| formula | theory | remark | result |
|---|---|---|---|
| P4/mmm K2PdCl4(111) on P3121 Se(10-10) | r2SCAN+rVV10 | - | work of interfacial separation 0.17 J/m2; shortest distance across the interface 3.24 angstrom; interfacial dipole energy 0.01 eV |
| Si3Ge(112) [diamond structure (110)] on cubic CdSe(110) | r2SCAN+rVV10 | - | work of interfacial separation 1.21 J/m2; shortest distance across the interface 2.32 angstrom; interfacial dipole energy 0.75 eV |
| PrMg(110) on CrN(100) | r2SCAN+rVV10 | this method failed a lab check: work of separation | work of interfacial separation 2.08 J/m2 |
| La(001)/YF3(010) | r2SCAN+rVV10 | this method failed a lab check: a work of adhesion's change between two substrates | work of separation (WoS) 0.68 J/m2; Wad (capped at 2γ_metal) 0.68 J/m2; contact angle (CA) 101 deg |
| hexagonal C(0001) on SiGe(110) | r2SCAN+rVV10 | this method failed a lab check: work of separation | work of interfacial separation 0.25 J/m2 |
| Hf(0001) on YGe3(010) | r2SCAN+rVV10 | - | work of interfacial separation 4.29 J/m2; shortest distance across the interface 2.76 angstrom; work function of Hf minus that of YGe3 -0.12 eV |
| Co2Si(100) on Zn3Mo2O9(10-2) | r2SCAN+rVV10 | this method failed a lab check: work of separation | work of interfacial separation 1.63 J/m2 |
| NiMnSb(111) on BaF2(111) | r2SCAN+rVV10 | this method failed a lab check: work of separation | work of interfacial separation 0.99 J/m2 |